First-principles data

With r²SCAN+rVV10, we obtain for fluorite-type SrF2(110) covered by Pt(111) an equilibrium interfacial distance d_0 of 2.54 Å.

With r²SCAN+rVV10, we obtain for scheelite-type CaMoO4(001) covered by Ir(111) an equilibrium interfacial distance d_0 of 2.12 Å.

Calculations on rhombohedral trifluoride-type AlF3(01−12) covered by Zn(0001) with r²SCAN+rVV10 yield an equilibrium interfacial distance d_0 of 2.54 Å.

Calculations on rutile-type ZnF2(110) covered by Zn(0001) with r²SCAN+rVV10 yield an equilibrium interfacial distance d_0 of 2.44 Å.

Calculations on Ga2O3(100) (β-gallia type) covered by Cu(111) with r²SCAN+rVV10 yield an equilibrium interfacial distance d_0 of 2.35 Å.

With r²SCAN+rVV10, we obtain for HfO2(100) (polar orthorhombic hafnia type) covered by Os(0001) an equilibrium interfacial distance d_0 of 1.84 Å.

With r²SCAN+rVV10, we obtain for La-terminated X1 oxyorthosilicate-type La2SiO5(010) covered by W(110) an equilibrium interfacial distance d_0 of 2.22 Å.

With r²SCAN+rVV10, we obtain for Al2O3(100) (β-gallia type) covered by Au(111) an equilibrium interfacial distance d_0 of 2.98 Å.

Calculations on Mo(110) on TiO2-ended BaTiO3(001) (cubic perovskite structure) with r²SCAN+rVV10 yield an equilibrium interfacial distance d_0 of 1.84 Å.

With r²SCAN+rVV10, we obtain for SrO-terminated cubic perovskite-type SrTiO3(001) covered by Fe(110) an equilibrium interfacial distance d_0 of 2.38 Å.

With r²SCAN+rVV10, we obtain for B-type pentoxide-type Ta2O5(111) covered by Pt(001) an equilibrium interfacial distance d_0 of 1.81 Å.

With r²SCAN+rVV10, we obtain for HfO2(110) (polar orthorhombic hafnia type) covered by Ag(111) an equilibrium interfacial distance d_0 of 2.32 Å.